Calculated properties

Formula	Space group	Method	Result
V9Te8	P1	r2SCAN	electron effective mass along a direction 12° from [10−1] 6.5 m_0; electron effective mass along a direction 5° from [110] 18 m_0; electron effective mass along a direction 16° from [1−11] 33 m_0
tetragonal CsMgP	No. 129	r²SCAN+rVV10	effective mass of electrons in the (001) plane 0.37 m_0; electron effective mass along [001] 1.4 m_0
monoclinic Sn2OF5	No. 12	r2SCAN	me*[010] 0.45 m_0; me* at 11° from c 0.51 m_0; electron eff. mass (11° off the (100) normal) 0.60 m_0
monoclinic Rb2CN2	No. 12	r2SCAN	electron effective mass along a direction 4° from [101] 0.53 m_0; electron effective mass along a direction 3° from [10−1] 0.65 m_0; me*[010] 0.66 m_0
monoclinic RbAcCoO4	No. 11	r²SCAN+U	electron effective mass along a 31 m_0
monoclinic Fe(SO4)F	No. 15	r²SCAN+U	electron effective mass along [001] 7.8 m_0; me*[010] 7.8 m_0
monoclinic ordered Hf0.5Zr0.5Se3	No. 6	r²SCAN+rVV10	electron effective mass along a direction 3° from [100] 0.14 m_0; electron effective mass at 3° from the normal to the ab plane 3.4 m_0; me*[010] 7.7 m_0
orthorhombic Ba5GeBi2	No. 62	r²SCAN+rVV10	me*[010] 0.36 m_0; electron effective mass along [001] 0.79 m_0; electron effective mass along a 1.2 m_0
Ac5Ru2O12	C2/m	r2SCAN	me*[010] 5.9 m_0
AgCuZrSe3	P21/m	r2SCAN	me*[010] 0.41 m_0; electron eff. mass (6° off the (100) normal) 0.70 m_0; me* at 6° from c 4.1 m_0
monoclinic Cs2UI5Br	No. 8	r²SCAN+U	me*[010] 12 m_0
BaAg2PbF8	I-4	r2SCAN	effective mass of electrons in the (001) plane 0.62 m_0; electron effective mass along [001] 0.57 m_0
orthorhombic RbTlPb2F6	No. 38	r2SCAN	electron effective mass along a 0.51 m_0; electron effective mass along [001] 0.84 m_0; me*[010] 1.1 m_0
triclinic CaAgP3O9	No. 2	r2SCAN	conduction-band effective mass normal to the (001) plane 0.59 m_0; effective electron mass along a direction 2° from [010] 0.64 m_0; electron effective mass along a direction 5° from [100] 0.67 m_0
triclinic FeCr2Ti3(PO4)6	No. 1	r²SCAN+U	electron effective mass along a direction 19° from [1−1−1] 18 m_0
Mg3Ga2Cr12Se24	I-4m2	r2SCAN	effective mass of electrons in the (001) plane 0.32 m_0; electron effective mass along [001] 0.47 m_0